{"formula": "Cu12GeSiSn2", "sg": "#42", "xc": "PW91", "average DOS within approximately ±0.4 eV of the Fermi level [states/eV per atom]": 0.260}
{"formula": "Nb6AlSiC4", "sg": "P-6m2", "xc": "revPBE", "average DOS within approximately ±0.4 eV of the Fermi level [states/eV per atom]": 0.401}
{"formula": "MoNb2Se8W", "sg": "#44", "xc": "LAK", "average DOS within approximately ±0.4 eV of the Fermi level [states/eV per atom]": 0.374}
{"formula": "C2PTa", "sg": "#156", "xc": "PBE+D3(BJ)", "average DOS within approximately ±0.4 eV of the Fermi level [states/eV per atom]": 0.207}
{"formula": "RuPtCo4Si6", "sg": "I-42m", "xc": "PBE", "average DOS within approximately ±0.4 eV of the Fermi level [states/eV per atom]": 0.647}
{"formula": "PdNi7Si8", "sg": "Cm", "xc": "PW91", "average DOS within approximately ±0.4 eV of the Fermi level [states/eV per atom]": 0.275}
{"formula": "Al6C5", "sg": "#12", "xc": "LAK", "average DOS within approximately ±0.4 eV of the Fermi level [states/eV per atom]": 0.331}
{"formula": "TiV2TaO8", "sg": "Pm", "case": "on the lattice of TiNb2TaO8", "xc": "revTPSS", "average DOS within approximately ±0.4 eV of the Fermi level [states/eV per atom]": 0.272, "spin polarization near the Fermi level [%]": 99.81, "largest single-site spin moment (m_max) [μ_B]": 1.465}
{"formula": "BiIn3Ni8", "sg": "#187", "case": "at 6 GPa", "xc": "r2SCAN", "average DOS within approximately ±0.4 eV of the Fermi level [states/eV per atom]": 0.662}
{"formula": "Ti8CN3", "sg": "C222", "case": "at 4 GPa", "xc": "PBEsol", "average DOS within approximately ±0.4 eV of the Fermi level [states/eV per atom]": 0.502}
{"formula": "Nb3O8V", "sg": "#10", "case": "-1.5% biaxial strain in the (001) plane", "xc": "PBE", "average DOS within approximately ±0.4 eV of the Fermi level [states/eV per atom]": 0.469, "spin polarization near the Fermi level [%]": 34.19, "largest single-site spin moment (m_max) [μ_B]": 1.774, "E_strain [meV per atom]": 4.092, "average in-plane stress (σ_xx + σ_yy)/2 (tensile > 0) [GPa]": -3.596}
{"formula": "AlC4SiTi6", "sg": "#187", "case": "+2% biaxial strain in the (0001) plane", "xc": "PBEsol", "average DOS within approximately ±0.4 eV of the Fermi level [states/eV per atom]": 0.305, "E_strain [meV per atom]": 11.74, "average in-plane stress (σ_xx + σ_yy)/2 (tensile > 0) [GPa]": 7.831}
{"formula": "Ti2TaMoCo8", "sg": "P3m1", "xc": "PBE+rVV10L", "average DOS within approximately ±0.4 eV of the Fermi level [states/eV per atom]": 1.518, "spin polarization near the Fermi level [%]": -9.57, "largest single-site spin moment (m_max) [μ_B]": 1.011}
{"formula": "Mo2ReS8W", "sg": "#187", "case": "+2.4% biaxial strain in the (0001) plane", "xc": "GFN1-xTB (tight binding)", "remark": "doubtful: it relaxed to a cell whose proportions differ from the given one's by over 8%", "average DOS within approximately ±0.4 eV of the Fermi level [states/eV per atom]": 0.201, "E_strain [meV per atom]": 12.19, "average in-plane stress (σ_xx + σ_yy)/2 (tensile > 0) [GPa]": 4.518}
{"formula": "MoNb2S8W", "sg": "#156", "xc": "r2SCAN+D3(BJ)", "remark": "doubtful", "average DOS within approximately ±0.4 eV of the Fermi level [states/eV per atom]": 0.341}
{"formula": "CsCl-type MnHg", "sg": "Pm-3m", "case": "+3% biaxial strain in the (111) plane, other dimensions held", "xc": "LDA", "average DOS within approximately ±0.4 eV of the Fermi level [states/eV per atom]": 0.714, "largest single-site spin moment (m_max) [μ_B]": 3.830, "experimental value": "unstrained MnHg (Pm-3m): ordered moment = 3.9 μB (for Mn, neutron diffraction)"}
{"formula": "IrNi5Pt2Si8", "sg": "#6", "case": "+2.4% biaxial strain in the (001) plane, other dimensions held", "xc": "PBEsol", "average DOS within approximately ±0.4 eV of the Fermi level [states/eV per atom]": 0.281, "E_strain [meV per atom]": 19.77, "average in-plane stress (σ_xx + σ_yy)/2 (tensile > 0) [GPa]": 9.544}
{"formula": "ordered Si1.5Ge3.5C", "sg": "#8", "xc": "PBE", "average DOS within approximately ±0.4 eV of the Fermi level [states/eV per atom]": 0.129}
{"formula": "B2 CoFe", "sg": "Pm-3m", "xc": "PBEsol", "remark": "doubtful: the cells may differ in a second way, such as a distortion that only some of them made, so their differences needn't come from the stated change", "average DOS within approximately ±0.4 eV of the Fermi level [states/eV per atom]": 0.716, "spin polarization near the Fermi level [%]": -56.66, "largest single-site spin moment (m_max) [μ_B]": 2.758, "experimental value": "ordered moment = 2.9 μB (for Fe, ordered alloy, neutron diffraction and magnetometer)"}
{"formula": "As3Cr4Na4P", "sg": "#25", "xc": "SCAN", "average DOS within approximately ±0.4 eV of the Fermi level [states/eV per atom]": 0.407, "spin polarization near the Fermi level [%]": 4.66, "largest single-site spin moment (m_max) [μ_B]": 2.874}
{"formula": "B3N4Sb", "sg": "#12", "xc": "rev-vdW-DF2", "average DOS within approximately ±0.4 eV of the Fermi level [states/eV per atom]": 0.096}
{"formula": "SRO327 (Sr3Ru2O7)", "sg": "#139", "xc": "PBEsol", "average DOS within approximately ±0.4 eV of the Fermi level [states/eV per atom]": 0.472, "spin polarization near the Fermi level [%]": -14.61}
{"formula": "Al6C10Hf3V3", "sg": "#164", "case": "-0.75% biaxial strain in the (0001) plane", "xc": "PBE", "average DOS within approximately ±0.4 eV of the Fermi level [states/eV per atom]": 0.224}
{"formula": "HfO8TiV2", "sg": "#35", "case": "+1% biaxial strain in the (010) plane", "xc": "r2SCAN", "average DOS within approximately ±0.4 eV of the Fermi level [states/eV per atom]": 0.250, "spin polarization near the Fermi level [%]": 99.57, "largest single-site spin moment (m_max) [μ_B]": 1.102, "E_strain [meV per atom]": 10.06, "average in-plane stress (σ_xx + σ_yy)/2 (tensile > 0) [GPa]": 5.333}
{"formula": "LiMg14Ga", "sg": "Amm2", "xc": "PBEsol", "average DOS within approximately ±0.4 eV of the Fermi level [states/eV per atom]": 0.385}
{"formula": "Ge2NbO8Zr", "sg": "#119", "xc": "PBEsol", "average DOS within approximately ±0.4 eV of the Fermi level [states/eV per atom]": 0.302}
{"formula": "Mo3S7SeV", "sg": "#8", "case": "+2.25% shear strain between [001] and [010]", "xc": "PBE+D3(BJ)", "remark": "doubtful", "average DOS within approximately ±0.4 eV of the Fermi level [states/eV per atom]": 0.257}
{"formula": "cobalt digermanide (CoGe2)", "sg": "#64", "xc": "AM05", "average DOS within approximately ±0.4 eV of the Fermi level [states/eV per atom]": 0.408}
{"formula": "Ga2LiMg", "sg": "#10", "xc": "r2SCAN", "average DOS within approximately ±0.4 eV of the Fermi level [states/eV per atom]": 0.288}
{"formula": "Al9Ta2Ti", "sg": "#69", "case": "+1.5% biaxial strain in the (001) plane, other dimensions held", "xc": "vdW-DF-C09", "average DOS within approximately ±0.4 eV of the Fermi level [states/eV per atom]": 0.270}
{"formula": "C5GePb6", "sg": "#25", "xc": "r2SCAN", "average DOS within approximately ±0.4 eV of the Fermi level [states/eV per atom]": 0.107}
{"formula": "Hf2Zr3TaN6", "sg": "P3m1", "case": "-4.5% biaxial strain in the (0001) plane", "xc": "PBE", "average DOS within approximately ±0.4 eV of the Fermi level [states/eV per atom]": 0.327, "E_strain [meV per atom]": 93.92, "average in-plane stress (σ_xx + σ_yy)/2 (tensile > 0) [GPa]": -30.29}